compound  space group  system  theory  elastic stiffness c44 [GPa]  Poisson's ratio from the Hill-averaged bulk and shear moduli  longitudinal wave velocity of the polycrystalline aggregate [km s⁻¹]  polycrystalline transverse sound velocity [km s⁻¹]  θ<sub>D</sub>^el [K]
Li<sub>5</sub>PTe  #123  constrained to the Li<sub>5</sub>PSe lattice  PET-OMat-S (machine-learned potential)  57.45  0.190  5.925  3.665  486.3